{"formula": "CuBe2GaTe4", "sg": "I-4", "xc": "the study of doping limits (r2SCAN, against HSE06's band edges)", "p-type Fermi-level pinning energy above the valence-band maximum [eV]": 0.05, "E_CBM − E_pin for n-type doping [eV]": 0.64, "max(n-type doping limit below CBM, p-type doping limit above VBM) [eV]": 0.64}
{"formula": "CeAl2Ge2", "sg": "P-3m1", "case": "(0001) surface", "xc": "r2SCAN+rVV10", "workfunction [eV]": 4.2}
{"formula": "Bi2SeS2", "sg": "Pnma", "xc": "HSE06 hybrid DFT", "E_form [eV/atom]": -0.4}
{"formula": "MgZn2Se3", "sg": "Imm2", "xc": "r2SCAN+rVV10", "volume [Å³/atom]": 24}
{"formula": "CuSi23O48", "sg": "C2", "xc": "r2SCAN0", "remark": "the magnetic order is undecided", "net magnetic moment μ [μ_B/atom]": 0.0}
{"formula": "Pd3In2P", "sg": "Cmcm", "xc": "r2SCAN meta-GGA", "bulk modulus B_0 [GPa]": 125}
{"formula": "Sc4NiAl", "sg": "F-43m", "xc": "r2SCAN meta-GGA", "E_form [eV/atom]": -0.4}
{"formula": "LiTaTeO6", "sg": "R3", "xc": "HSE06 with spin-orbit coupling", "computed band gap E_g [eV]": 4.3}
{"formula": "MnPtAl", "sg": "P63/mmc", "case": "(0001) slab", "xc": "RPBE", "O adsorption energy (RPBE) [eV]": 0.532}
{"formula": "ordered Mg0.5Zn0.5TiO3", "sg": "R3", "xc": "r2SCAN meta-GGA", "E_form [eV/atom]": -3.0}
{"formula": "ordered In0.75Al0.25As", "sg": "P-43m", "case": "interstitial Zn atom", "xc": "the study of a defect (r2SCAN+rVV10, against HSE06's band edges)", "defect formation energy E_f (E_F at midgap, most favorable chemical potentials) [eV]": 1.12, "midgap interstitial formation energy E_form relative to the elemental phase [eV]": 1.12}
{"formula": "SmHf2Rh3", "sg": "P4/mmm", "xc": "r2SCAN meta-GGA", "bulk modulus B_0 [GPa]": 148}